Calculated properties

Calculations on adsorbed W(CO)6 on unpassivated Si(100) with a p(2×2) buckled-dimer reconstruction (molecular adsorption, coverage 0.85 nm⁻²) with HSE06-D3//r2SCAN+rVV10 (remark: the same calculation in r2SCAN+rVV10 missed its lab check; at best metastable, as a reacted form is lower in r2SCAN+rVV10) yield a ΔE_ads (negative means binding) of -0.79 eV.
With rev-vdW-DF2//r2SCAN+rVV10, we obtain for Ru(EtCp)2 adsorbed on bare Si0.5Ge0.5(100), with buckled dimers (p(2×2)) (molecular adsorption, coverage 0.82 nm⁻²) (remark: the same calculation in r2SCAN+rVV10 missed its lab check; partly dissociated, with a bond stretched by over 18%; one random arrangement of the alloy) a ΔE_ads (negative means binding) of -1.07 eV.